Relaxed structures from a DFT study of the aqueous cleavage of the Ta-O bond of TaO(OH)2-OTaO(OH)2 (a cluster model of Ta2O5) by HO2⁻ (keeping its O-O bond); 3 further explicit waters

They can include metastable forms and fragments. Learned potentials proposed many of the starting structures.

An intermediate (11 H, 12 O and 2 Ta atoms, charge -1, singlet), relaxed in B3LYP-D4 in a continuum of water:
25
pbc="F F F"
O 2.617 -1.819 0.272
Ta 1.919 0.037 0.244
O 0.827 0.002 1.977
O 1.14 1.939 0
O 0.262 -0.654 -0.545
Ta -1.648 -0.656 -0.85
O -1.651 -0.114 1.352
O -1.996 -2.426 -0.001
O -1.261 1.574 -0.848
O -1.789 -1.71 -2.519
O -1.508 -0.287 -2.809
O -3.519 -0.041 -0.69
O 3.427 0.616 1.396
O 2.948 0.408 -1.4
H 1.103 0.531 2.738
H 1.607 2.572 -0.564
H -2.127 -3.179 -0.594
H -1.887 2.103 -0.33
H -0.325 1.8 -0.506
H -3.829 0.751 -0.23
H -0.696 -0.066 1.711
H 3.414 0.635 2.362
H 2.143 -2.518 -0.201
H -2.131 -0.751 1.903
H 2.961 1.254 -1.869

An intermediate (11 H, 12 O and 2 Ta atoms, charge -1, singlet), relaxed in B3LYP-D4 in a continuum of water:
25
pbc="F F F"
O 0.739 1.981 -0.474
Ta 0.051 1.454 1.735
O 1.715 0.278 1.539
O 1.096 3.071 2.179
O -0.848 -0.188 0.66
Ta -0.665 -1.564 -0.991
O -0.339 0.169 -2.005
O -2.632 -1.388 -0.765
O 1.483 -1.331 -0.407
O 0.274 -2.545 -2.457
O -1.194 -2.599 -2.595
O -0.531 -3.056 0.29
O -0.436 1.022 3.384
O -1.593 2.418 1.163
H 1.982 -0.186 2.346
H 1.494 3.588 1.463
H -3.201 -1.855 -1.394
H 2.048 -1.017 -1.131
H 1.639 -0.693 0.383
H 0.316 -3.366 0.639
H 1.698 1.969 -0.609
H 0.357 1.312 -1.129
H -1.755 2.578 0.222
H -1.806 -0.141 0.816
H 0.106 0.091 -2.862

An intermediate (11 H, 12 O and 2 Ta atoms, charge -1, singlet), relaxed in B3LYP-D4 in a continuum of water:
25
pbc="F F F"
O 3.088 1.253 -0.13
Ta 1.192 1.509 -0.435
O 1.399 2.822 -1.9
O 1.021 2.925 0.913
O 0.544 0.065 0.624
Ta -0.692 -1.485 0.927
O -2.167 -0.184 0.215
O 0.573 -2.357 2.24
O -1.983 -2.994 0.775
O -0.424 -1.786 -1.242
O 0.503 -2.518 -0.386
O -1.009 1.878 -0.701
O -1.471 -0.898 2.661
O 0.954 0.146 -1.969
H 1.166 2.722 -2.833
H 0.208 3.42 1.084
H 1.287 -2.869 1.833
H -1.99 -3.588 0.011
H 0.154 -0.987 -1.636
H -1.301 2.067 -1.605
H -2.806 0.082 0.892
H -1.553 1.065 -0.362
H -1.058 -1.277 3.451
H 3.425 0.569 0.469
H 0.942 0.42 -2.897

An intermediate (11 H, 12 O and 2 Ta atoms, charge -1, singlet), relaxed in B3LYP-D4 in a continuum of water:
25
pbc="F F F"
O 2.962 0.545 -1.754
Ta 1.221 0.33 -1.481
O 0.673 0.341 -3.394
O 0.682 2.247 -1.132
O 1.203 -0.029 0.511
Ta 0.043 -0.504 1.921
O 0.618 -1.637 3.397
O -0.071 1.185 2.835
O -1.627 -0.728 1.261
O -1.019 -3.2 0.515
O 0.272 -2.598 0.734
O -1.212 0.172 -1.277
O -0.627 3.152 1.064
O 1.011 -1.735 -1.508
H -0.25 0.154 -3.618
H 1.36 2.911 -1.328
H -0.315 1.972 2.275
H -1.6 -2.415 0.703
H 0.572 -2.316 -0.226
H -1.497 -0.148 -0.381
H 0.364 -2.565 3.507
H -1.661 1.022 -1.406
H -1.571 3.176 0.844
H -0.179 2.812 0.243
H 0.647 -2.143 -2.306

An intermediate (11 H, 12 O and 2 Ta atoms, charge -1, singlet), relaxed in B3LYP-D4 in a continuum of water:
25
pbc="F F F"
O -1.552 -1.389 -2.685
Ta -1.608 -0.386 -0.985
O -0.822 -2.188 0.1
O -3.317 -1.246 -0.52
O 0.257 -0.003 -1.005
Ta 2.092 0.123 -0.22
O 3.513 0.427 1.129
O 3.076 -0.427 -1.596
O 1.594 -1.629 0.72
O 0.797 2.419 1.831
O 0.714 0.979 1.751
O 1.995 2.142 -0.486
O -1.628 0.554 0.832
O -2.346 1.194 -1.861
H -1.344 -2.547 0.833
H -3.516 -1.949 0.113
H 0.134 -2.044 0.434
H 1.485 2.443 -1.253
H -0.256 0.822 1.463
H 1.235 2.608 0.951
H 3.288 0.708 2.028
H -2.416 0.525 1.392
H -0.764 -1.377 -3.248
H 1.888 -1.763 1.632
H -2.5 2.003 -1.352

The products' complex (11 H, 12 O and 2 Ta atoms, charge -1, singlet), relaxed in B3LYP-D4 in a continuum of water:
25
pbc="F F F"
O -0.459 -4.131 -1.346
Ta 0.452 -2.431 -0.836
O 0.584 -2.291 0.937
O 1.177 -0.714 -1.658
O -1.327 -1.513 -1.089
Ta -0.511 1.896 1.417
O -1.688 0.919 -0.233
O -0.278 0.067 1.973
O -0.718 3.44 0.191
O -2.358 2.118 2.133
O -1.329 2.671 3.044
O 1.18 2.57 2.242
O 1.093 1.395 -0.108
O 2.15 -3.305 -1.308
H -1.519 -0.031 -0.538
H 2.106 -0.757 -1.929
H 0.037 -0.782 1.577
H -0.202 3.524 -0.623
H -1.424 -4.155 -1.281
H 1.096 3.087 3.055
H -1.769 1.463 -1.032
H 1.075 0.567 -0.689
H 1.981 1.443 0.278
H -1.752 -1.535 -1.959
H 2.402 -3.516 -2.22

The reactants' complex (11 H, 12 O and 2 Ta atoms, charge -1, singlet), relaxed in B3LYP-D4 in a continuum of water:
25
pbc="F F F"
O -1.386 3.111 0.377
Ta -1.261 1.119 0.284
O 0.432 1.431 -0.783
O -2.761 1.104 1.539
O -0.694 -0.696 0.581
Ta 0.718 -2.062 0.724
O 0.048 -3.362 1.731
O 2.547 -2.734 0.363
O 0.234 -2.507 -1.201
O -0.703 -0.774 -2.911
O 0.455 0.072 -3.081
O -2.321 0.759 -1.289
O 1.558 -0.709 1.995
O 0.094 1.408 2.098
H 0.785 2.318 -0.938
H -3.074 1.832 2.094
H 3.179 -2.216 -0.157
H -0.366 -1.484 -2.272
H 0.466 0.608 -2.233
H 0.594 2.239 2.114
H 0.775 -3.18 -1.638
H -1.874 0.201 -1.972
H 2.464 -0.842 2.307
H -0.675 3.714 0.12
H 0.766 0.651 2.148
